DFT results

a-SiO2 slab with 4.1 surface OH per nm², reaction O-H* + SiH2I2 → O-SiH2I* + HI at a full inhibitor layer of (dimethylamino)trimethylsilane (bound by SiMe3(NMe2) + H* → SiC3H9* + C2H7N; 2.8 per nm²), less one molecule per cell,, 1.45 nm² slab cell, gas phase at 10 Pa; transition-state theory on rev-vdW-DF2//r²SCAN+rVV10 (remark: not checked against measurements; from a constrained structure, not a true saddle; one patch of a glass that a learned potential made; the slab has a lower form; with estimated vibrations); Arrhenius activation energy of the reaction from the adsorbed state (400 °C) 0.92 eV; log10 of the rate constant of the reaction from the adsorbed state in s⁻¹ (400 °C) 5.2; log10 of the reverse rate constant in s⁻¹ (400 °C) 5.2; log10 of the reaction probability per collision (400 °C) -9.2
bare amorphous HfO2, reaction Ru(PhEt)(Et-chd) → Ru(PhEt)* + Et-chd (Ru(PhEt)(Et-chd) = (1-ethyl-1,4-cyclohexadiene)(ethylbenzene)ruthenium), 1.19 nm² cell, gas at 10 Pa; transition-state theory on ωB97M-V//r²SCAN+rVV10 (remark: r2SCAN+rVV10 missed its lab check on sticking probabilities; a lower path may exist; crowded by its periodic images; one patch of a glass that a learned potential made); Arrhenius activation energy of the reaction from the adsorbed state (250 °C) 1.61 eV; log10 of the rate constant of the reaction from the adsorbed state in s⁻¹ (250 °C) -0.4; log10 of the reverse rate constant in s⁻¹ (250 °C) 0.4; log10 of the reaction probability per collision (250 °C) -2.2
bare Cu(111), reaction [C3H7O]* + HfCp(NMe2)3 → NMe2* + [C3H7O]Hf(C5H5)(NMe2)2 (HfCp(NMe2)3 = (cyclopentadienyl)tris(dimethylamido)hafnium) at a full inhibitor layer of isopropanol (bound by iPrOH → C3H7O* + ½ H2; 3.4 per nm²), less one molecule per cell,, 1.48 nm² cell, gas at 10 Pa; transition-state theory on r²SCAN+rVV10 (remark: not checked against measurements; a lower path may exist; with estimated vibrations); Arrhenius activation energy of the reaction from the adsorbed state (250 °C) 1.59 eV; log10 of the prefactor of the reaction from the adsorbed state in s⁻¹ (250 °C) 9.8; log10 of the rate constant of the reaction from the adsorbed state in s⁻¹ (250 °C) -5.6; log10 of the reverse rate constant in s⁻¹ (250 °C) -0.6; log10 of the reaction probability per collision (250 °C) -15.1